First-principles data

Within ωB97M-V/SMD//B3LYP-D4 with 12 explicit outer waters, [Pb(C$_{2}$O$_{4}$)$_{2}$(H$_{2}$O)]²⁻ dissolved in water (square pyramidal, singlet, ligand bound by 4 carboxyl O; ligand, in any protonation state: oxalate) is found to have a total IAO charge on the outer water molecules of -0.51 e.
Within HISS, V_O + H near the interface of a-HfO$_{2}$ on a-InGaZnO$_{4}$ (1.1 Å from interface 1 on the amorphous HfO$_{2}$ side) (remark: one site in one model; one charge is only metastable; the passivant doesn't stay bonded at the defect; includes a wider rearrangement of the stack; its depth differs with its charge; the same calculation in HSE06 missed its lab check) is found to have an E$_{t}$ − E$_{v}$ (+3/+2), a-InGaZnO$_{4}$ of 7.00 eV.
Within DD-RSH-CAM, Ag on Zr's site in HfZrO4 (space group Cmmm) (remark: less sure for a partly filled d or f shell) is found to have a (-1/-2) CTL above the VBM of 2.26 eV, a (-1/-2) CTL below the CBM of 4.26 eV, a (-2/-3) CTL above the VBM of 3.17 eV and a (-2/-3) CTL below the CBM of 3.35 eV.
A C atom (in C9H21O3Ti; bonded to H, O and 2 C; one of 3 alike) of the adsorbed product of the step Ti(OiPr)4 → Ti(OiPr)3* + OiPr* on clean monoclinic HfO$_{2}$($\bar{1}$11) surface (areal coverage of 0.76 per square nanometer) was studied in r2SCAN ΔSCF on r2SCAN+rVV10 geometries (remark: not checked against measurements; the product may have lower forms), where its core-level C 1s binding-energy shift (relative to C bonded to H, O and 2 C in gaseous Ti(OiPr)4) equals 0.02 eV, its initial-state part of the C 1s shift (relative to C bonded to H, O and 2 C in gaseous Ti(OiPr)4) equals 1.04 eV and its final-state (screening) part of the C 1s shift (relative to C bonded to H, O and 2 C in gaseous Ti(OiPr)4) equals -1.02 eV.
Within r2SCAN ΔSCF on r2SCAN+rVV10 geometries, an O atom (in H2HfO2; bonded to H and Hf; one of 2 alike) of the adsorbed product of the step O-H* + O-Hf(OH)3* → (O)2Hf(OH)2* + H2O (earlier: HfCl4 binds at O-H and loses Cl as HCl, then H2O replaces the grafted group's Cl with OH, releasing HCl (three times)) on surface-hydroxylated (0001) α-Al$_{2}$O$_{3}$ (areal density of bridging OH = 15.3 nm⁻²) (areal coverage of 0.73 per square nanometer) (remark: not checked against measurements; the product may have lower forms) is found to have an initial-state O 1s chemical shift referenced to O bonded to 2 H atoms in the free H$_{2}$O molecule of -1.61 eV.
the reaction Ti(N(CH3)2)3Cp(g) + SiH4(g) → TiSi(s) + 3 CH3NCH2(g) + 5/2 C2H4(g) + H2(g) was studied in rev-vdW-DF2 (remark: this method missed its lab check, putting depositions too far uphill), where its reaction energy (electronic) equals 4.09 eV, its Δ$_{r}$G at 200 °C, p$_{i}$ = 1 bar for every gas equals 0.47 eV, its Δ$_{r}$G at 300 °C, p$_{i}$ = 1 bar for every gas equals -0.23 eV and its Δ$_{r}$G at 400 °C, p$_{i}$ = 1 bar for every gas equals -0.92 eV.
The etch step *RuO + *F → RuOF(g) (the Ru is an adatom, and takes F from the terrace) on Ru(10$\bar{1}$0) whose terrace holds 4.4 F atoms per nm² (A = 0.92 nm² per surface cell) was studied in rev-vdW-DF2//r2SCAN+rVV10 (remark: not checked against measurements; its electronic state is in doubt; r2SCAN+rVV10's magnetism here may be an artefact), where its energy of reaction to the adsorbed products, desorption energy not included equals 0.08 eV and its reaction energy to the adsorbed product in its most stable configuration found equals -0.60 eV.
Within r2SCAN+rVV10, the etch step PF3(g) → F (on 3 Sr and 1 Ti) + PF2 (on 1 O and 2 Sr), with the surface's Ti-O, Sr-O and Sr-O parted (PF3 breaking its P-F bond) on tetragonal SrTiO$_{3}$(001) exposing a bare SrO surface plane (A = 1.21 nm² per surface cell) (remark: the saddle covers only a later part of the step; the saddle may be that of another motion) is found to have a ZPE correction to the transition-state energy (vs. separated reactants) of 0.02 eV.
Within hybrid DFT (HSE06), near-interface Fe_Ga plus H in an a-SiO$_{2}$/a-InGaZnO$_{4}$ stack (2.6 Å from interface 1 on the amorphous InGaZnO$_{4}$ side) (remark: one site in one model; includes a wider rearrangement of the stack; not checked against measurements) is found to have a binding energy of H relative to a free H atom (positive if bound), charge state +2 before and after binding of 5.09 eV and an energy required to remove the H atom to a free atom, with the Fermi level at the VBM of amorphous InGaZnO$_{4}$ of 5.63 eV.
Within LAK with a full core hole on r2SCAN geometries, an O atom (neighbours Ga at 1.93 Å (which has 5 O), Zn at 1.96 Å (4 O), Zn at 2.07 Å (5 O), In at 2.30 Å (6 O)) in amorphous InGaZnO_x (In/Ga/Zn molar ratio 2/1/3) (defect-free, melt-quenched sample 5, broadened by 1 eV, energy scale aligned to the experimental peak of ZnO) (remark: not checked against measurements; a learned potential made the glass) is found to have an O K-edge absorption cross section at the 1st of 4 peaks of 0.96 Mb, a cross section at the 2nd of 4 maxima in the O K-edge NEXAFS of 0.74 Mb, an O K-edge absorption cross section at the 3rd of 4 peaks of 0.69 Mb and a maximum cross-section of the 4th of 4 peaks in the O K-edge absorption spectrum of 0.43 Mb.
Within ωB97X-D3(BJ), the reactant complex of the gas-phase ligand exchange Co(Me-amd)2 + Zn(C2H5)2 → Co(Me-amd)(C2H5) + Zn(Me-amd)(C2H5) (quartet; Me-amd: N,N'-dimethylacetamidinate) is found to have a zinc–nitrogen distance for the bond that the reaction forms of 2.39 Å and a Mayer bond order (MBO) of the Zn–N bond created during the reaction of 0.10.
Si on C's site near the interface of nitrided SiO2 on the polar faces of 4H-SiC (3.1 Å into the 4H-SiC from interface 2, the C face, (000-1), of 4H-SiC against nitrided SiO2, at a site bonded to 4 Si) was studied in DFT (r2SCAN) (remark: one site in one model; the same calculation in HSE06 missed its lab check), where its effective correlation energy U for defect charge q = -1 equals -0.15 eV.
Within DD-r2SCAN, the $\mathrm{V_{C}}$-$\mathrm{Ge_{Si}}$ associate in 4H-SiC (space group P6$_{3}$mc, No. 186) (Si on h and C on k, m = 0 μB at charge 0, m = 1 μB at charge -1, q = -1 in a metastable configuration) (remark: such values missed their lab check) is found to have a free-to-bound emission linewidth at 0 K (hole capture in charge state -1) of 0.39 eV.
A surface Zn atom (bonded to 2 O and F, and to F of the adsorbate; 2.7 Å below the adsorbate-free surface's top heavy atom) beside reacted F2 (split into 2 × F (on Zn)) on fluorinated wurtzite ZnO(10$\bar{1}$0) (F coverage 11.9 nm⁻²) (areal coverage of 0.75 per square nanometer) was studied in r2SCAN ΔSCF on r2SCAN+rVV10 geometries (remark: its lab check passed, but had no case like this; the surface is metastable, as it has a lower form; its calibration, in a metal, may not carry over; other products may be lower), where its Zn 2p3/2 core ionization energy (relative to the vacuum level of the surface with no adsorbate, calibrated using one experimental peak) equals 1028.79 eV.
A Sn atom (in C5H14NOSn; bonded to O, C and N, and to 2 O of the surface) of the adsorbed product of the step O-Sn(iPr)(NMe2)2* + H2O → O-Sn(iPr)(NMe2)(OH)* + HNMe2 (earlier: Sn(iPr)(NMe2)3 binds at O-H and loses NMe2 as HNMe2) on amorphous InGaZnO$_{4}$ surface with OH at an areal density of 6.9 nm⁻² (areal coverage of 0.86 per square nanometer) was studied in r2SCAN ΔSCF on r2SCAN+rVV10 geometries (remark: its lab check passed, but had no case like this; one small patch, and a learned potential made the glass; the surface is metastable, as it has a lower form; its calibration, in a metal, may not carry over; the product may have lower forms), where its Sn 3d5/2 core ionization energy (relative to the vacuum level of the surface with no adsorbate, calibrated using one experimental peak) equals 491.13 eV.
gaseous TiCl(OMe)3 (name: chlorotrimethoxotitanium) was studied in G0W0@ωB97X-D3(BJ)//ωB97X-D3(BJ) (remark: not checked against measurements), where its binding energy of occupied level 7, counted from the highest, with levels of like energy grouped equals 15.8 eV, its binding energy of occupied level 8, counted from the highest, with levels of like energy grouped equals 15.8 eV, its binding energy of occupied level 9, counted from the highest, with levels of like energy grouped equals 16.0 eV, its binding energy of occupied level 10, counted from the highest, with levels of like energy grouped equals 22.2 eV, its binding energy of occupied level 11, counted from the highest, with levels of like energy grouped equals 23.3 eV and its binding energy of occupied level 12, counted from the highest, with levels of like energy grouped equals 30.5 eV.
Within r2SCAN+rVV10, the polar Pca2₁ phase of ZrO$_{2}$ doped with C on 1.56% of anion sites and compensated by vacancies on 1.56% of O sites (stress-free Zr$_{32}$CO$_{62}$ supercell, uniform polarization switching through the Pbcm phase, oxygen passing through the cation planes) is found to have an average anion displacement relative to the cations of 0.763 Å and an effective charge per anion over the polarisation reversal path of -2.09 e.
Ru substituting for B in free-standing single-layer h-BN was studied in r2SCAN+rVV10, where its charge state with the lowest formation energy at midgap E$_{F}$ equals 0.00 e.
Cleavage fracture along a (111) sheet of C_i defects in Rh (space group Fm$\bar{3}$m, No. 225) (4.0 C atoms/nm² (1 per 4 primitive surface cells), charge-neutral supercell, cleaved between atomic layers 2.19 Å apart) was studied in RPBE on rescaled r2SCAN geometries (remark: not checked against measurements; may be of another magnetic state), where its change in relaxed work of separation per C atom (bulk-to-surface segregation energy, negative if embrittling) equals -0.63 eV, its change in relaxed work of separation ΔW$_{sep}$/W$_{sep}$,0 relative to the pure crystal equals -10.7 % and its Griffith work of fracture after relaxation (both fracture surfaces together) equals 3.26 J m-2.
An O atom (neighbours In at 2.12 Å (which has 6 O), In at 2.13 Å (5 O), In at 2.17 Å (6 O), In at 2.17 Å (6 O)) in am-In$_{2}$O$_{3}$ (defect-free, melt-quenched sample 6, broadened by 1 eV, energy scale aligned to the experimental peak of ZnO) was studied in LAK with a full core hole on r2SCAN geometries (remark: such values missed their lab check; a learned potential made the glass), where its onset energy of the oxygen K-edge NEXAFS spectrum at the 0.25 Mb level equals 531.98 eV, its center of gravity of the O K-edge absorption from 528 to 548 eV equals 538.57 eV, its O K-edge XANES peak energy (peak 1 of 3) equals 533.5 eV, its photon energy of O K-edge absorption peak 2 of 3 equals 537.6 eV and its O K-edge photoabsorption peak location (no. 3 of 3) equals 539.2 eV.
Within transition-state theory on PBEsol with r2SCAN+rVV10's prefactor, a single S adatom on the W(100) surface (remark: the same calculation in r2SCAN+rVV10 missed its lab check on barriers) is found to have a rate constant k$_{hop}$(25 °C) per path, second easiest direction of 0.0024 s⁻¹, a rate constant k$_{hop}$(100 °C) per path, second easiest direction of 2.9 s⁻¹, a rate constant k$_{hop}$(250 °C) per path, second easiest direction of 9500 s⁻¹ and a rate constant k$_{hop}$(400 °C) per path, second easiest direction of 850000 s⁻¹.
V_O defect in the interface region of SiO$_{2}$ on Si(001) (3.1 Å deep in the a-SiO$_{2}$ layer measured from interface 2, bonded to 2 Si) was studied in hybrid DFT (HSE06) (remark: one site in one model; one charge is only metastable; the carrier is trapped on other atoms nearby; its rebonding leaves an atom further out short of a bond; the defect moves or rebonds away from this site; not converged with the cell's size; this method missed its lab check), where its trap energy E$_{T}$ − E$_{V}$ for the +2/+1 transition, referenced to the Si valence band equals -0.45 eV, its trap level depth E$_{c}$ − E$_{t}$ for the +2/+1 transition, relative to E$_{c}$ of silicon equals 1.58 eV, its E$_{t}$ − E$_{v}$ (+2/+1), a-SiO$_{2}$ equals 3.35 eV and its depth of the (+2/+1) defect level below the conduction band edge of amorphous SiO$_{2}$ equals 4.12 eV.
Within ωB97M-V/SMD//B3LYP-D4, the aqueous cleavage of the Si-O bond of SiF3-OSiF3 (a cluster model of SiO2) by water (helped by H3PO4) (3 further explicit waters, etchant at 1 mol/L, associative path) (remark: this method missed its lab check) is found to have a free energy of activation ΔG$_{act}$ (25 °C, max. rise from reactants or any prior minimum) of 29.9 kJ/mol, a log10 k (Eyring, per bond, k in s⁻¹, 25 °C, 1 M etchant) of 7.6 and a log10 k$_{Eyring}$ (second order, per bond, k in L mol⁻¹ s⁻¹, dilute limit, 25 °C) of 7.6.
Within HSE06 on r2SCAN geometries, a struck As lattice atom in AlAs (space group F$\bar{4}$3m, No. 216) (single 14.3 eV recoil event, 4 Al nearest neighbours, 144-atom supercell at 0 K, initial velocity ~3° from [111] and 68° from the vector to one of those neighbours, aimed to miss the Al atom 4.2 Å ahead by 2.1 Å) (remark: not checked against measurements) is found to have a trajectory maximum of E$_{pot}$ − E$_{pot}$(perfect crystal) of 11.96 eV.